mBEEF run on (100)-oriented tetragonal intermetallic Co₂NiAl surface (No. 119), 9.1 Å film finished: theoretical electronic band gap = 0.00 eV
PBEsol+DMFT run on (0001)-oriented hexagonal intermetallic Fe₃Al surface (No. 194), 10.3 Å film finished: theoretical electronic band gap = 0.00 eV; vs measured: bulk Fe3Al (Fm-3m): band gap = 0 eV (metallic, no gap)
sX-LDA run on monoclinic CoAsO₄ (No. 12), two-dimensional (2D) nanosheet, 2 layers finished: theoretical electronic band gap = 5.27 eV
r2SCAN run on trigonal zirconium oxide (Zr₂O) (No. 164), (112̄0) facet, 4.9 Å film finished: theoretical electronic band gap = 0.00 eV
HSE06 run on tetragonal silver tin antimonide (AgSn₄Sb₅) (No. 139) finished: theoretical electronic band gap = 0.00 eV
r2SCAN+D4 run on LaTe2S (Cmcm), sheet, 1 layer finished: theoretical electronic band gap = 0.00 eV
HSEsol run on (100)-oriented tetragonal intermetallic YScGa surface (No. 129), 6.4 Å film finished: theoretical electronic band gap = 0.00 eV
r2SCAN run on (100)-oriented monoclinic intermetallic TiTa₂Nb₂ surface (No. 12), 20.0 Å film finished: theoretical electronic band gap = 0.00 eV
HSE06 run on Pb3Sn2SeTe4 (Imm2), (100) surface, 8.9 Å film finished: theoretical electronic band gap = 0.93 eV
HISS run on (112̄0)-oriented trigonal Th₂N₂Se surface (No. 164), 8.0 Å film finished: theoretical electronic band gap = 2.79 eV
HSE06 run on titanium germanide (TiGe₂), (0001)-oriented film, about 11 Å thick, with Ta for the outermost Ti finished: theoretical electronic band gap = 0.00 eV
HSE06 run on rhombohedral indium gallium phosphide (InGa₄P₅) (No. 160) finished: theoretical electronic band gap = 2.02 eV